Simulation summary

Calculations on NaN3 in R-3m with rMS-RPBEl yield a directional harmonic mean hole mass ⟨1/mh*⟩⁻¹ of 2.604 m0.
With rev-vdW-DF2, we obtain for SSe7Sn3Ti in Pm, No. 6 a formation enthalpy of -0.53 eV per atom.
Calculations on AgAuCl6 in P312, No. 149 (at 1.5 GPa) with ωB97X (remark: doubtful) yield a computed E_gap of 5.41 eV.
Calculations on Sb3Sn in R-3m, No. 166 with WC (remark: doubtful: it includes the strain energy of another functional's geometry) yield a formation enthalpy of 0.00 eV per atom.
Calculations on TlSr2BiO5 in Immm with SevenNet-l3i5 (machine-learned potential) yield a Hill shear modulus of 34.81 GPa, an aggregate Young's modulus Y (VRH) of 90.97 GPa, an isotropic Poisson ratio (VRH) of 0.307, a polycrystalline longitudinal sound velocity of 4.241 km/s, a transverse wave speed cT in a polycrystalline solid of 2.240 km/s and an elastic Debye temperature θD of 285.6 K.
Calculations on Ca2P3Pt7Zr in I-4m2, No. 119 with vdW-DF-cx yield an electronic density of states near the Fermi level (within about 0.4 eV) of 0.346 states/eV per atom.
With PET-OMat-S (machine-learned potential), we obtain for Re3Ta5 in P4/mmm, No. 123 a C44 of 127.9 GPa, an isotropic Poisson ratio (VRH) of 0.291, a polycrystalline longitudinal sound velocity of 4.823 km/s, a transverse wave speed cT in a polycrystalline solid of 2.618 km/s and an elastic Debye temperature θD of 339.0 K.
With HSEsol, we obtain for BeZrIrAl in F-43m a computed lowest direct bandgap of 1.691 eV and a directional harmonic mean hole mass ⟨1/mh*⟩⁻¹ of 0.444 m0.
With HSE06+D3, we obtain for CCuN in P6mm, No. 183 (on the lattice of AuCN) (remark: doubtful: two programs disagree under rev-vdW-DF2) a computed lowest direct bandgap of 3.538 eV.
Calculations on CoFe5MnPt in Amm2, No. 38 (at 7.5 GPa) with DFT-r2SCAN yield an electronic density of states near the Fermi level (within about 0.2 eV) of 0.399 states/eV per atom, a spin polarisation near the Fermi level of -15.79 % and a largest on-site spin moment of 3.151 μ_B.
Calculations on Br2CuFeI2 in P1, No. 1 (+1% biaxial strain in the (001) plane) with r2SCAN+rVV10 yield a volume of 31.5 Å^3/atom.
Calculations on tetragonal rutile O2V (+2.4% uniaxial strain along [110], other dimensions held) with DFT-r2SCAN yield an electronic density of states near the Fermi level (within about 0.2 eV) of 0.473 states/eV per atom, a spin polarisation near the Fermi level of 100 %, a largest on-site spin moment of 1.172 μ_B, a strain energy of 8.118 meV/atom and a uniaxial stress (tension positive) of 11.02 GPa.
With MS2, we obtain for ordered Hf0.5Ti0.5O2 in P-421m, No. 113 (-1.6% biaxial strain in the (001) plane) a volume of 11.2 Å^3/atom.
Calculations on C10H8ClP3 in P-1 with r2SCAN+D3(BJ) yield an electron band mass of 2.57 m0.
Calculations on cubic O3SrTa (+1.5% biaxial strain in the (110) plane) with r2SCAN+SOC yield an electronic density of states near the Fermi level (within about 0.2 eV) of 0.233 states/eV per atom, a strain energy of 5.405 meV/atom and an average in-plane stress (tensile positive) of 4.394 GPa.
Calculations on BrH in Fm-3m, No. 225 (at 1.5 GPa) with DFT (LDA) yield a R(589 nm) of 45.90 %, an optical constant n at 589 nm of 4.170, an extinction coefficient at 589 nm of 2.025, an optical constant n at 193 nm of 1.079 and an extinction coefficient at 193 nm of 0.076.